We ran DFT-r2SCAN on NaMgSb [P4/nmm] and found that its computed lowest direct bandgap is 1.616 eV.